DFT results

compound & space group & system & functional & result \\
\hline
rhombohedral perovskite LaAlO3 & - & Cu interstitial & r²SCAN & distance from the Cu atom to its nearest neighbour, O (charge +3) 1.82 Å; distance from the Cu atom to its nearest neighbour, O (charge +2) 1.89 Å; distance from the Cu atom to its nearest neighbour, O (charge +1) 1.93 Å; distance from the Cu atom to its nearest neighbour, O (charge 0) 2.02 Å \\
MgZnO2 & Pmc2_1 & substitutional Cu on the Zn site, an ordered alloy & HSE & distance from the Cu atom to its nearest neighbour, O (charge +1) 1.89 Å; displacement of the Cu atom from the lattice site (charge +1) 0.07 Å; distance from the Cu atom to its nearest neighbour, O (charge 0) 1.92 Å; displacement of the Cu atom from the lattice site (charge 0) 0.05 Å; distance from the Cu atom to its nearest neighbour, O (charge -1) 2.06 Å; displacement of the Cu atom from the lattice site (charge -1) 0.09 Å \\